According to r2SCAN shifted to the HSE06 gap, As₂O₈PuRb [#2] has a refractive index at long wavelengths of 1.81, an electronic permittivity of 3.29, a refractive index at 589 nm of 1.88, a birefringence at long wavelengths of 0.057, a birefringence at 589 nm of 0.071 and a Abbe number of 12.
According to r2SCAN shifted to the HSE06 gap, HgBeS2 [I-42d] has a refractive index at long wavelengths of 2.53, an electronic permittivity of 6.41, a refractive index at 589 nm of 2.72, a birefringence at long wavelengths of 0.155, a birefringence at 589 nm of 0.183 and an onset of direct absorption at 1 per μm of 2.62 eV.